Computed values

compound; method; remark; ΔE of reaction with adsorbates at infinite separation [eV]
the reaction CCCCC* → CCC* + C2* on Si-terminated NiSi2(111); RPBE//rev-vdW-DF2; not checked against measurements; 0.50